## tetragonal MoSi2 [I4/mmm], cleavage along a (001) plane decorated with B interstitials, C11b structure, B sheet of 2.44 nm⁻² or 1 per 4 primitive surface cells, uncharged cell, fracture plane between atomic layers spaced 1.33 Å, Si outermost on each face
r2SCAN+rVV10 on r2SCAN geometries results
remark: not checked against measurements
change in relaxed cleavage energy per boron atom (energy of segregation from the crystal to the cleaved surface, negative means embrittlement): -2.45 eV
relative change in relaxed W_sep vs. the pure crystal: -17.5 %
relaxed work of separation W_sep (both surfaces combined): 4.52 J/m2

## amorphous InZnO_x (In/Zn = 2/1), O atom (bonded to 3 In and 1 Zn; 2.35 Å from the defect) at an O vacancy (charge +2; the missing O was bonded to 3 In and 1 Zn; nearest metals Zn at 2.1 Å, In at 2.4 Å, In at 2.5 Å, In at 3.0 Å and Zn at 3.7 Å)
HSE06 on r2SCAN geometries results
remark: such values missed their lab check; a learned potential made the glass; includes a lasting rearrangement of the glass; the sign means little, as η is near 1
¹⁷O C_Q: 2.29 MHz

## hydrolysis of the Si–O bond in the SiO2 cluster model Si(OH)3-OSi(OH)2F by H2O in aqueous solution, +3 explicit H2O, pure H2O, associative
ωB97M-V/SMD//B3LYP-D4 results
remark: this method missed its lab check
ΔG of the reactant complex vs. separated reactants (25 °C): -0.3 kJ/mol
Gibbs free energy change at 25 °C from the separated reactants to transition state 1 (Si-O bond-forming step): 49.8 kJ/mol
ΔG(INT1, adduct) at 25 °C relative to separated reactants: 49.3 kJ/mol
free energy of intermediate 2 (an adduct) with respect to the isolated reactants at 25 °C: 75.7 kJ/mol
ΔG_PC relative to isolated reactants (T = 25 °C): 15.9 kJ/mol

## SiH3Cl on the Si-terminated PtSi(011) surface (axes b < a < c) with a precoverage of 5.1 F per nm², supercell area of 1.58 nm²
r2SCAN+rVV10//rev-vdW-DF2 results
remark: the same calculation in rev-vdW-DF2 missed its lab check on clean surfaces
E_ad (negative = bound): -0.41 eV
adsorption energy difference from the bare surface (positive if weaker): -0.06 eV